DFT results

We ran r2SCAN ΔSCF on r2SCAN+rVV10 geometries on a surface Hf atom (bonded to 4 O, and to 2 Cl of the adsorbate; 0.8 Å below the adsorbate-free surface's top heavy atom) beside reacted TaCl5 (split into Cl4Ta (on Hf and O) and Cl (on Hf)) on clean monoclinic HfO2(001) surface (coverage 0.95 × 10¹⁴ cm⁻²) (remark: its lab check passed, but had no case like this; the surface is metastable, as it has a lower form; other products may be lower; less sure for a transition metal in a compound) and found that its E_B(Hf 4f7/2) − E_B(substrate Hf 4f7/2) is 0.24 eV, its Hf 4f7/2 BE shift from the substrate line (initial-state part only) is 0.18 eV and its final-state (screening) contribution to the Hf 4f7/2 binding energy shift from the substrate line is 0.06 eV.